First-principles data

FrAgCu<sub>2</sub>TeSe (#8), superlattice with 1/1 periodicity
functional: r2SCAN meta-GGA
V/N: 34.6 A^3/atom

Li4HgP2 (R-3m)
functional: GAM
V/N: 19.6 A^3/atom

V<sub>2</sub>CGe MAX phase, at 9 GPa
functional: revTPSS
V/N: 11.1 A^3/atom

Ba4Si3GeO12 (P1)
functional: DFT (PBEsol)
V/N: 16.0 A^3/atom

Ti<sub>6</sub>HfNb<sub>2</sub>In<sub>3</sub> (#65)
functional: PET-OMat-S (machine-learned potential)
V/N: 18.9 A^3/atom

WNi<sub>2</sub>Pt<sub>2</sub> (#12)
functional: r2SCAN meta-GGA
V/N: 13.4 A^3/atom

RbKSSe (#156)
functional: r2SCAN+D3(BJ)-ATM
V/N: 34.0 A^3/atom

RhRu<sub>3</sub> (#194)
functional: r2SCAN meta-GGA
V/N: 13.5 A^3/atom